DFT results

[r2SCAN] Tm₅Pb₂Ge₂ (space group No. 64): bulk modulus = 67 GPa
[HSE06] GaSO₃Cl₂F (space group No. 8): theoretical least direct gap = 5.95 eV